Task: estimate the HSE06-D3//r2SCAN+rVV10 result for AlMe2Cl adsorbed on fluorinated monoclinic ZrO2(001), with 7.5 bridging F per nm² (intact molecule, surface coverage 0.93 nm^-2) (remark: not checked against measurements).
Answer: ΔE_ads relative to ½ [Al(CH3)2Cl]2(g) -1.44 eV

Q: What does RPBE-D3(0) on r2SCAN+rVV10 geometries give for one N2 molecule on free-standing monolayer h-BN with a ten-atom hole (two fused rings) whose 8 rim atoms each carry one H (the relaxed defect's two sides differ, and one is called the upper) (remark: r2SCAN+rVV10 missed its lab check on the few such cases measured)?
A: The adsorption energy (in its physisorption well on the upper side, negative if bound) is -0.126 eV and the adsorption energy (in its physisorption well on the way out below, negative if bound) is -0.166 eV.

Q: What does rev-vdW-DF2 give for trimethylaluminum (TMA) adsorbed on clean Ni(111) (intact molecule, surface coverage 1.20 nm^-2) (remark: the same calculation in r2SCAN+rVV10 missed its lab check; at best metastable, as a reacted form is lower in r2SCAN+rVV10)?
A: The adsorption energy with respect to half a free trimethylaluminum dimer is -1.05 eV.

Task: estimate the r2SCAN+rVV10 result for AlMe3/Si(100)-(2×1):Br with one Br on each dimer atom (intact molecule, surface coverage 0.85 nm^-2) (remark: not checked against measurements; at best metastable, as a reacted form is lower in r2SCAN+rVV10).
Answer: adsorption energy with respect to half a free trimethylaluminum dimer 0.12 eV